Computed values

formula; symmetry; case; method; remark; result
rhodium monosilicide; Pnma; W-for-Si substitution (WSi); r2SCAN meta-GGA; -; "Bader charge of W 1.14 e; magnetic moment of W 0 μB; relaxation volume 7.8 Å³; shortest W-Rh distance 2.41 Å; shortest W-Si distance 2.71 Å"
W(110) (clean surface); -; "surface W atom (bonded to 10 W, and to Cl of the adsorbate; level with the adsorbate-free surface's top heavy atom; one of 4 alike) beside the adsorbed product of the step WCl4* → WCl3* + Cl* (earlier: WCl5 dissociates at its bond to Cl), at a coverage of 0.88/nm²"; r²SCAN on r²SCAN+rVV10 geometries; the product may have lower forms; "Bader charge of W (ground state) 0.12 e; Bader charge of W (with the core hole, counting its charge) -0.43 e; range of the initial-state W 4f7/2 shifts over the like atoms (highest less lowest) 0.10 eV"
monoclinic HfO2(010) with tungsten(110) top and bottom electrodes; -; "W atom (bonded to 1 O at 2.31 Å and 10 W at 2.58 to 3.25 Å; bonded to the added O; 2.2 Å into the electrode from the electrode's outer plane) at interstitial O (2.5 Å into the electrode from the electrode's outer plane) in a stack"; r2SCAN meta-GGA; one small model of the interface; Bader charge of W (ground state) 0.16 e
vanadium(III) nitride; P-6m2; added W atom, having replaced one V by kick-out, that V pushed off its site; r2SCAN meta-GGA; -; "Bader charge of W 1.67 e; magnetic moment of W 0 μB; relaxation volume 22.7 Å³; shortest W-N distance 2.06 Å; shortest W-V distance 2.67 Å"
2H-tungsten(IV) selenide; P6_3/mmc; Re–vacancy defect pair (ReW–VSe), 2H, expt. lattice, +1 charge state; r2SCAN meta-GGA; -; "Bader charge of W (mean over 2 atoms 2.5 Å from the defect's centre) 0.99 e; Bader charge of Se (mean over 2 atoms 2.6 Å from the defect's centre) -0.46 e; Bader charge of Se (one atom 2.7 Å from the defect's centre) -0.43 e; Bader charge of Se (mean over 2 atoms 3.4 Å from the defect's centre) -0.54 e; Bader charge of W (mean over 2 atoms 3.5 Å from the defect's centre) 1.10 e; Bader charge of Se (mean over 2 atoms 3.5 Å from the defect's centre) -0.42 e"
hafnium(IV) carbide; Fm-3m; W interstitial defect (W_i); r2SCAN meta-GGA; -; "Bader charge of W 1.11 e; magnetic moment of W 0 μB; relaxation volume 29.4 Å³; shortest W-C distance 1.97 Å; shortest W-Hf distance 2.49 Å"
isolated W atom dissolved in bond-switching-generated amorphous SiO2 of standard density; -; charge state +3, averaged over the lowest-energy site in each cell; r2SCAN meta-GGA; the glass is a bond-switching model; "Bader charge of W 2.01 e; net spin moment 3 μB"